Calculated properties

1. amorphous Ga2O3, O atom (bonded to 3 Ga; to 4 Ga without the defect; 2.85 Å from the defect) at an O vacancy holding two H (charge +2; as one H on metal and a hydroxyl; the missing O was bonded to 3 Ga; nearest metals Ga at 1.8 Å, Ga at 1.8 Å, Ga at 2.3 Å, Ga at 2.9 Å and Ga at 3.3 Å): LAK on r2SCAN geometries (remark: such values missed their lab check; a learned potential made the glass; the sign means little, as η is near 1) quadrupole coupling C_Q of ¹⁷O -4.14 MHz
2. Mg on Hf's site near the interface of monoclinic HfO2(001) on amorphous SiO2, interface 2 + 1.2 Å into m-HfO2, 7 oxygen neighbours: HSE06 (remark: one site in one model) net spin moment (charge state -1) 1 μB, length of the Mg atom's shortest bond, to O (charge state -1) 1.978 Å, intrinsic atomic orbital (IAO) charge of the Mg atom (charge state -1) 1.66 e, largest Hirshfeld spin of one atom, on O (charge state -1) 0.72 μB
3. wurtzite gallium mononitride, Zn-Cd pair (Zn_Ga–Cd_Ga), charge -1, spin 1/2, about C1 symmetry, nucleus: Ga with 4 N at 1.91 to 1.95 Å, 1.91 Å from the atom with the most spin: PBEsol on HSE06 geometries quadrupole coupling eQVzz/h of ⁶⁹Ga -9.48 MHz, net spin on the atom (in its Voronoi cell) -0.001 electrons
4. amorphous indium zinc oxide with an atomic In:Zn ratio of 1:3, O atom (bonded to 4 Zn; to 1 In and 3 Zn without the defect; 3.90 Å from the defect) at interstitial H (charge -1; as a hydroxyl; nearest metals Zn at 2.3 Å, Zn at 2.4 Å, Zn at 2.4 Å, In at 2.7 Å and Zn at 2.8 Å): HSE06 on r2SCAN geometries (remark: such values missed their lab check; a learned potential made the glass; it may ionize in a larger cell; metals trap two of the electrons, and in HSE06 such forms are almost never as stable as charge +1; includes a lasting rearrangement of the glass) quadrupole coupling C_Q of ¹⁷O -1.40 MHz
5. non-crystalline TiO2, reaction Ti-O + CH3OH → Ti-OCH3 + H-O of one molecule with one Ti-O bond, attack on the Ti of an TiO5 unit at one 2.08 Å bond chosen for a low saddle point, leaving O shared by 2 Ti with a bridging angle of 143°: r2SCAN on r2SCAN+rVV10 geometries (remark: the same calculation in r2SCAN+rVV10 missed its lab check on reaction energies; a learned potential made the glass; other bonds change too; the search is unsure in glasses with a metal; the attacked bond doesn't fully break) reaction energy (from the free gas and the empty glass, negative if favourable) 0.34 eV
6. a shorted capacitor of tetragonal (P4mm) BaTiO3 (001) on SrO-ended SrRuO3(001) and under Au(001), 17 cation planes thick, ending in TiO2, cubic perovskite SrRuO3 and fcc Au strained to fit the film, abrupt single-domain model, polarized away from the top interface, reached by spontaneous reversal from the opposite polarity: TASK on r2SCAN+rVV10 geometries (remark: not checked against measurements; sensitive to the k-mesh; a band edge is near the Fermi level in r2SCAN+rVV10, so carriers may spill into the film) out-of-plane electric field in the film (negative if it opposes the polarization) -0.1 MV/cm
7. hydroxylated α-Al2O3(0001) surface bearing 15.3 bridging OH per nm², reaction O-AlMe(OiPr)* + O → O-AlMe(OCMe2)* + OH (hydrogen abstraction by a radical; following O-H* + AlMe2(OiPr) → O-AlMe(OiPr)* + CH4; the grafted Al is bonded to one O and one OH of the surface), computational cell spanning 1.37 nm^2: r2SCAN+rVV10 (remark: other bonds change too) zero-point correction to the reaction energy (from the separated reactants to the separated products) -0.14 eV
8. loss of one H from SiHOC(CH3)(CHC(CH3)(O))* to form SiOC(CH3)(CHC(CH3)(O))* and H* on ruthenium (10-11): RPBE//rev-vdW-DF2 (remark: the saddle is mainly another motion than the bond's breaking) activation barrier from the adsorbed reactant 0.03 eV
9. bare NiAl(110), ordered monolayer of the carboxylic acid C7H5F9O2 (R-COOH → RCOO* + ½ H2, R = 1H,1H,2H,2H-perfluorohexyl), 2.89 molecules per nm², 1 per cell: optB88-vdW on rev-vdW-DF2 geometries (remark: this kind of calculation missed its lab check; such changes were mostly too negative; noisy by about 0.05 eV) change in work function on coating 0.12 eV
10. ordinary Hf–O bond near the interface between the HfO2 film and the In-terminated InAs(001) surface, 3.2 Å into the amorphous HfO2 from interface 1, the upper cation-terminated (001) face of InAs against HfO2, total charge 0, reaction: among the atoms of Hf-O + H2, a step that breaks In-O, In-O, O-Hf, O-Hf, Hf-O and H-H and forms In-O, In-H, O-Hf, O-H, O-Hf, Hf-O and Hf-O: HISS (remark: one path at one site in one model; a more direct path may be much lower; not checked against measurements) forward barrier 1.00 eV, reverse barrier 0.60 eV
11. fluorinated (001)-oriented m-HfO2 slab with 7.6 bridge-bonded F atoms per nm², surface Hf atom (bonded to 4 O and 2 F, and to N of the adsorbate; 0.9 Å below the adsorbate-free surface's top heavy atom) beside intact adsorbed SiMe2(NMe2)2, adsorption density 0.95 nm⁻²: r2SCAN on r2SCAN+rVV10 geometries (remark: one of several forms of this termination; the surface is metastable, as it has a lower form) Bader charge of Hf (ground state) 2.66 e, Bader charge of Hf (with the core hole, counting its charge) 2.79 e
12. Si2N2O [Cmc21], Bi on Si's site, charge 0, spin 1/2, about C1 symmetry, nucleus: Si with 1 O at 1.63 Å and 3 N at 1.68 to 1.72 Å, 4.67 Å from the atom with the most spin: r2SCAN on HSE06 geometries net spin on the atom (in its Voronoi cell) 0.002 electrons
13. Co occupying a Si site at the coincidence-site-lattice Σ5 (210)[001] symmetric tilt boundary in fluorite NiSi2, replacing the most tightly squeezed silicon atom, one solute atom for every 1.30 nm²: r2SCAN (remark: not checked against measurements) segregation energy from a substitutional site in bulk NiSi2 (negative if bound) 0.36 eV
14. non-crystalline Zn2SiO4, reaction Si-O + NH3 → Si-NH2 + H-O of one molecule with one Si-O bond, attack on Si with 4 O ligands, at one bond of length 1.6 Å selected for a low TS, leaving O attached to 1 Si and 1 Zn at 109° relative to the bond: PBE0-D3(BJ) on r2SCAN+rVV10 geometries (remark: the same calculation in r2SCAN+rVV10 missed its lab check on reaction energies; a learned potential made the glass; other bonds change too; the search is unsure in glasses with a metal; includes a lasting rearrangement of the glass) reaction energy (from the free gas and the empty glass, negative if favourable) -0.30 eV
15. product complex (PC) for the ligand exchange TaH2(CH3)Cl2(g) + SiH4(g) → TaH3Cl2(g) + SiH3CH3(g), multiplicity: singlet: r2SCAN-D4//ωB97X-D3(BJ) (remark: not checked against measurements) enthalpy at 298 K relative to the separated reactants -28.1 kJ/mol
16. silanol-terminated alpha-quartz SiO2(0001) (9.7 OH nm⁻², all geminal), ordered monolayer of the aminosilane C11H19NSi (O-H* + R-SiMe2(NMe2) → O-SiMe2R* + HNMe2, R = benzyl), 2-molecule cell, 3.25 molecules/nm²: BEEF-vdW on rev-vdW-DF2 geometries (remark: not checked against measurements) reaction energy per molecule (from the uncoated surface and the gas, negative if favourable) -0.16 eV
17. gas-phase dissociative electron attachment e⁻ + Y(OEt)3 → Y(OEt)2 + OEt⁻: B2GP-PLYP-D3(BJ)//ωB97X-D3(BJ) (remark: not checked against measurements) thermochemical threshold energy at 0 K 3.11 eV
18. gaseous TaOCl2, name: dichlorooxotantalum: G0W0@ωB97X-D3(BJ)//ωB97X-D3(BJ) (remark: not checked against measurements) binding energy of occupied level 7 (counted from the highest, with levels of like energy grouped) 13.6 eV, binding energy of occupied level 8 (counted from the highest, with levels of like energy grouped) 14.1 eV, binding energy of occupied level 9 (counted from the highest, with levels of like energy grouped) 14.5 eV, binding energy of occupied level 10 (counted from the highest, with levels of like energy grouped) 25.3 eV, binding energy of occupied level 11 (counted from the highest, with levels of like energy grouped) 28.1 eV
19. 4H-SiC(11-20) with 1.9 I per nm² adsorbed onto the initially bare surface, reaction HI(g) → I(surface) + 1/2 H2(g), in-plane supercell area: 1.07 nm2: rev-vdW-DF2//r2SCAN+rVV10 (remark: r2SCAN+rVV10 missed its lab check on metals) mean reaction energy (from zero up to this coverage) -1.49 eV
20. gas-phase reaction HfCl(OMe)3 → Hf(OMe)3 + Cl: a collision-limit estimate on ωB97M-V//PBE0-D3(BJ) (remark: not checked against measurements) log10 of an upper bound on the high-pressure rate constant in s⁻¹ (200 °C) -39.9, log10 of an upper bound on the high-pressure rate constant in s⁻¹ (300 °C) -29.8, log10 of an upper bound on the high-pressure rate constant in s⁻¹ (400 °C) -22.7
21. RhCl(CO)* dissociation to RhCl* + CO* on CO-precovered Rh(211) (5.6 CO nm⁻²), periodic surface cell of 1.07 square nanometres: harmonic transition-state theory on rev-vdW-DF2 (remark: this method missed its lab check on clean surfaces' barriers; an adsorbed state may be short-lived; the saddle has no imaginary mode on a rigid slab; the saddle is mainly another motion than the bond's breaking) log10 of the forward rate constant in s⁻¹ (200 °C) 10.4, log10 of the forward rate constant in s⁻¹ (300 °C) 10.7, log10 of the forward rate constant in s⁻¹ (400 °C) 10.9
22. amorphous indium zinc oxide with an atomic In:Zn ratio of 1:5, Zn atom (bonded to 4 O at 1.90 to 1.97 Å), quenched sample no. 6, free of defects: LAK on r2SCAN geometries (remark: such values missed their lab check; a learned potential made the glass) quadrupole coupling C_Q of ⁶⁷Zn 21.2 MHz
23. amorphous indium gallium oxide with an atomic In:Ga ratio of 3:1, O atom (bonded to 3 In; 3.63 Å from the defect) at an O vacancy holding one H (charge +1; as H on metal; the missing O was bonded to 3 In and 1 Ga; nearest metals In at 2.1 Å, Ga at 2.2 Å, In at 2.2 Å, In at 2.5 Å and In at 3.4 Å): HSE06 on r2SCAN geometries (remark: such values missed their lab check; a learned potential made the glass) quadrupole coupling C_Q of ¹⁷O 4.88 MHz
24. wurtzite AlN [P63mc], Ga on Al's site next to Hf on Al's site, charge 0, spin 1/2, about C1 symmetry, nucleus: Al with 4 N at 1.87 to 1.90 Å, 5.33 Å from the atom with the most spin: HSE06 (remark: the isotropic part lacks core polarization) principal ²⁷Al hyperfine value (smallest in size) 24.0 MHz, principal ²⁷Al hyperfine value (middle in size) 24.1 MHz, principal ²⁷Al hyperfine value (largest in size) 27.7 MHz
25. Ge- and Ce-codoped o-Hf0.5Zr0.5O2 (Pca2₁), Ge at 6.25% and Ce at 6.25% of the cation sublattice, zero stress, one Hf14Zr14Ge2Ce2O64 special quasirandom structure (SQS): r2SCAN+rVV10 volume per cation site 33.91 Å³, mean polar displacement of the anions from their fluorite sites 0.234 Å
26. vapor-phase conversion of IrF6 to Ir(CH3N(CH3)NH)F5 by protonolysis with (CH3)2NNH2 (byproduct HF): PBE0-D3(BJ)//ωB97X-D3(BJ) (remark: the same calculation in ωB97M-V missed its lab check on transition metals' reaction enthalpies; spin-contaminated; strong spin-orbit coupling is left out) reaction enthalpy at 298 K -246.5 kJ/mol
27. amorphous In-Ga-Zn oxide (In:Ga:Zn = 3:2:1), In atom (bonded to 5 O and 1 H; to 5 O without the defect; 2.15 Å from the defect) at an O vacancy holding one H (charge -1; as H on metal; the missing O was bonded to 1 In and 2 Ga; nearest metals Ga at 1.8 Å, In at 2.4 Å, Ga at 2.8 Å, In at 3.4 Å and Ga at 3.5 Å): r2SCAN (remark: not checked against measurements; a learned potential made the glass; it may ionize in a larger cell; metals trap two of the electrons, and in HSE06 such forms are almost never as stable as charge +1; without the cell's charged background, about 0.2 eV higher per unit of positive charge; with the core hole its sign may differ) initial-state In 1s binding-energy shift (relative to its element's mean in the defect-free film) 0.52 eV, initial-state In 1s binding-energy shift (relative to the same atom without the defect) 0.34 eV
28. near-interface H interstitial at HfO2 on GaAs(110), 1.7 Å into the amorphous HfO2 from interface 2, the lower (110) face of GaAs against HfO2, bonded to 1 O at charge +1, bonded to 1 Ga + 1 Hf at charge -1: r2SCAN (remark: one site in one model; shallow levels aren't counted; its depth differs with its charge) stable charge with the Fermi level at the VBM of GaAs 1 e, stable charge with the Fermi level at the CBM of GaAs -1 e
29. silicon carbodiimide nitride (Si2CN4) [Aea2, orthorhombic], Pb replacing Si: r2SCAN (remark: this charge state isn't settled) distance from the Pb atom to its nearest neighbour, N (charge +1) 2.07 Å, displacement of the Pb atom from the lattice site (charge +1) 0.55 Å
30. amorphous indium zinc oxide with an atomic In:Zn ratio of 1:1, O atom (neighbours Zn at 1.88 Å (which has 4 O), In at 2.03 Å (5 O), In at 2.16 Å (5 O); 3.18 Å from the defect) at an O vacancy with one H 3.4 Å away (charge -1; as H on metal; the missing O was bonded to 3 In and 1 Zn; the metals nearest to the vacant site are Zn at 1.6 Å, In at 1.9 Å, In at 1.9 Å, In at 2.8 Å and In at 3.4 Å): r2SCAN (remark: such values missed their lab check; a learned potential made the glass; it may ionize in a larger cell; metals trap two of the electrons, and in HSE06 such forms are almost never as stable as charge +1) quadrupole coupling C_Q of ¹⁷O 4.74 MHz, field-gradient asymmetry η 0.39
31. gaseous W(CO)4(NCMe), name: (acetonitrile)tetracarbonyltungsten: ωB97M-V//ωB97X-D3(BJ) change in the cation's energy on relaxing from the neutral's geometry -0.77 eV, change in the anion's energy on relaxing from the neutral's geometry -0.52 eV
32. amorphous InGaZnO4 (cooled at 3 K/ps), O atom (neighbours Ga at 1.81 Å (which has 4 O), In at 2.05 Å (5 O), In at 2.13 Å (6 O)), defect-free, quenched sample 7, 1 eV broadening, energy scale calibrated to ZnO's measured peak: r2SCAN with half a core hole (remark: not checked against measurements; a learned potential made the glass) peak cross-section of the O K-edge absorption (1st of 2 peaks) 1.28 Mb, peak cross-section of the O K-edge absorption (2nd of 2 peaks) 1.06 Mb